compound & space group & system & method & remark & result \\
\hline
OsLaGe$_3$ (100) & I4mm & t$_{film}$ = 17.7 Å & HSE06 & doubtful: it includes the strain energy of another functional's geometry & surface formation energy 1.30 J m⁻² \\
Y5ScAl4 & P4/mmm & - & PET-MAD-S 1.6 (machine-learned potential) & - & formation energy -0.35 eV per atom \\
ordered Cd$_{0.75}$Zn$_{0.25}$S$_{0.75}$Te$_{0.25}$ & P1 & - & r2SCAN & - & a 4.199 Å; unit-cell edge length b 9.356 Å; cell length c 11.06 Å \\
CaZnSbH & R3m & (11-20) surface, 8.6 Å film & HSE06 & - & ionization energy 4.64 eV \\
PtNi3 & R-3m & (10-10) surface, 5.3 Å film & r2SCAN+rVV10 & doubtful: it includes the strain energy of another functional's geometry & surface formation energy 2.42 J m⁻² \\
AuAg5 & P4/mmm & (110) surface, 8.2 Å film & HSE06 & doubtful: it includes the strain energy of another functional's geometry & surface formation energy 0.86 J m⁻² \\
TiSr$_2$O$_3$F$_2$ (100) & P4/nmm & t$_{film}$ = 9.4 Å & r2SCAN & - & surface formation energy 0.79 J m⁻² \\
Rh$_3$ZrGe$_2$ & P6$_3$/mmc & - & mBEEF & - & density of states within about 0.4 eV of the Fermi energy 0.311 states/eV per atom \\
SrBaSi (110) & F$\bar{4}$3m & t$_{film}$ = 13.6 Å & MS-B86bl & - & conduction band minimum below the vacuum level 2.19 eV \\
Pt$_2$LaMg$_2$ (100) & I4/mmm & t$_{film}$ = 8.1 Å & HSE06 & - & calculated energy band gap 0.00 eV \\
GaAu$_2$BaGe & Cmme & Cu dopant on a Ga site, 1 in every 6 substituted & HSE06 & - & density of states within about 0.4 eV of the Fermi energy 0.414 states/eV per atom \\
Sc$_2$C$_3$N$_6$ & R32 & - & r2SCAN & - & elastic stiffness coefficient c$_{33}$ 361.6 GPa; elastic stiffness coefficient c$_{44}$ 30.52 GPa; ν$_{VRH}$ 0.344; polycrystalline longitudinal sound velocity 7.793 km/s; speed of sound (shear waves, polycrystal) 3.805 km/s; Debye temperature (elastic) 532.4 K \\
TlLaSeTe (11$\bar{2}$0) & R3m & t$_{film}$ = 8.9 Å & PBEsol & - & conduction band minimum below the vacuum level 2.91 eV \\
SnPb$_5$S$_6$ (110) & P2/m & t$_{film}$ = 3.6 Å & r2SCAN & - & average distance from each atom to its closest neighbor 2.624 Å; separation of the film's two opposite outermost atomic planes 3.133 Å; minimum interatomic distance 2.530 Å \\
ordered Sc$_{0.4}$In$_{0.4}$Ga$_{0.2}$N (100) & C2/m & t$_{film}$ = 13.8 Å & r2SCAN & - & calculated energy band gap 0.00 eV \\
Ti$_3$Pb$_2$O$_8$ & P$\bar{1}$ & Sb dopant on a Pb site, 1 in every 4 substituted & M06-SX & - & calculated electronic gap between occupied and empty levels 1.936 eV; net spin magnetic moment per cell 1 Bohr magnetons; largest local spin magnetic moment μ$_{spin}$ 0.812 Bohr magnetons \\
La2ScTe2S2 & I4/mmm & - & OFR2 & - & density of states within about 0.2 eV of the Fermi energy 0.703 states/eV per atom \\
Zn$_4$Hg$_2$S$_3$Se$_3$ & P1 & - & HSE06 & - & calculated widest DOS gap near the Fermi level E$_F$ 1.421 eV; calculated electronic gap between occupied and empty levels 1.421 eV \\
Rh$_3$Mn$_2$Si (010) & Cmmm & t$_{film}$ = 18.9 Å & PBEsol & - & average distance from each atom to its closest neighbor 2.511 Å; separation of the film's two opposite outermost atomic planes 17.03 Å; minimum interatomic distance 2.438 Å \\
GaB$_3$N$_4$ & P$\bar{4}$3m & - & rSCAN & doubtful: it includes the strain energy of another functional's geometry & ΔH$_{mix}$ relative to GaN (F$\bar{4}$3m) and BN (F$\bar{4}$3m) 394.6 meV/atom \\
CaTl3 & Pm-3m & (311) surface, 4.3 Å film & PBEsol & - & work function 3.65 eV \\
Sn$_2$CoMg$_6$ & P$\bar{6}$2m & neutral Sn-on-Mg antisite (13-fold site), 27-atom simulation cell & PBEsol & - & average outward relaxation of the first-neighbor shell around the defect 0.052 Å; max. displacement of host atoms 0.473 Å \\
InRu$_4$Sc$_5$ (101) & P4/mmm & t$_{film}$ = 9.4 Å & optB88-vdW & - & density of states within about 0.2 eV of the Fermi energy 0.823 states/eV per atom \\
HfSiC$_2$ (010) & Pmc2$_1$ & t$_{film}$ = 6.2 Å & LDA & doubtful: it includes the strain energy of another functional's geometry & surface formation energy 2.35 J m⁻² \\
ZrGe$_2$O$_6$ (10$\bar{1}$1) & P$\bar{3}$1m & t$_{film}$ = 12.4 Å & PBEsol & - & conduction band minimum below the vacuum level 3.92 eV \\
Sr2CaMgCu4P4 & C2/m & - & HSE06 & doubtful: it includes the strain energy of another functional's geometry & formation energy -0.81 eV per atom \\
ZnPd$_4$Ti$_4$ (001) & I4/mmm & t$_{film}$ = 7.6 Å & LDA & - & density of states within about 0.2 eV of the Fermi energy 1.254 states/eV per atom \\
ordered HfS$_{1.25}$Se$_{0.75}$ & P3m1 & Sc dopant on a Hf site (site 2 of 4), 1 in every 12 substituted & r2SCAN+D3(BJ) & - & calculated electronic gap between occupied and empty levels 0.000 eV \\
ZnNiRhHf (100) & I$\bar{4}$m2 & t$_{film}$ = 10.1 Å & MACE-MPA-0 (machine-learned potential) & - & surface formation energy 1.60 J m⁻² \\
Pd$_6$MnSc & P4/mmm & Ti dopant on a Mn site, 1 in every 4 substituted & PBEsol+DMFT & - & largest lasting magnetic moment of any d shell in the paramagnetic regime 4.117 Bohr magnetons; largest instantaneous d-shell moment m$_{inst}$ 4.193 Bohr magnetons \\
PtSiS & - & (100) surface slab, roughly 9 Å in thickness, outermost S sites occupied by Te & PBEsol & - & ionization energy 4.69 eV \\
ordered Sn$_{0.25}$Ge$_{0.75}$S$_{0.5}$Se$_{0.5}$ (11$\bar{2}$0) & R3m & t$_{film}$ = 3.9 Å & HSEsol & - & ionization energy 5.34 eV \\